Calculated properties

Q: What does PBEsol ΔSCF on r²SCAN+rVV10 geometries give for an N atom (bonded to H, N and C) of gaseous methylhydrazine (MeNHNH2) (isolated-molecule calculation)?
A: The N 1s BE (vs. E$_{vac}$, one-point calibration to experiment) is 405.80 eV and the ΔBE(N 1s) vs. gas-phase NH$_3$ (reference N bonded to 3 H) is 0.28 eV.

Q: What does HSE06 on r²SCAN geometries give for an O atom (bonded to 2 In and 1 Ga at 1.81 to 2.26 Å) in amorphous InGaZnO$_4$ generated with a cooling rate of 270 K/ps (defect-free, melt-quenched sample 1) (remark: such values missed their lab check; a learned potential made the glass)?
A: The C_Q (e²qQ/h) of ¹⁷O is 5.46 MHz.

Task: estimate the RPBE result for substitutional Mn on the Sc site at the Σ5 (210)[001] symmetric tilt grain boundary in L1₂-ordered Al$_3$Sc (one solute per 1.12 nm² of boundary area) (remark: not checked against measurements).
Answer: segregation energy at the most stable site, relative to a substitutional site in bulk Al$_3$Sc (negative = favorable segregation) -0.32 eV

Task: estimate the r2SCAN result for a carbon–nitrogen defect pair (C$_{O}$–N$_{O}$) in monoclinic hafnia (space group P2$_1$/c, No. 14) (+1 charge state, on the oxygen site with 3 hafnium neighbors between 2.04 and 2.14 Å) (remark: such values missed their lab check).
Answer: O 1s binding energy shift from the defect-free crystal in the initial-state approximation, for one atom 2.6 Å from the defect centre (lower value of 2 site types at this distance) 0.20 eV, initial-state ΔE$_B$(O 1s) w.r.t. perfect crystal (one atom at r = 2.6 Å from defect center, higher-valued of 2 site types at this r) 0.37 eV, initial-state O 1s core-level shift ΔE$_B$ with respect to the perfect crystal for the atom at 2.8 Å from the defect centre 0.36 eV, O 1s binding energy shift from the defect-free crystal in the initial-state approximation, for one atom 2.9 Å from the defect centre (lower value of 2 site types at this distance) 0.12 eV, initial-state ΔE$_B$(O 1s) w.r.t. perfect crystal (one atom at r = 2.9 Å from defect center, higher-valued of 2 site types at this r) 0.51 eV and initial-state O 1s core-level shift ΔE$_B$ with respect to the perfect crystal for the atom at 3.2 Å from the defect centre 0.17 eV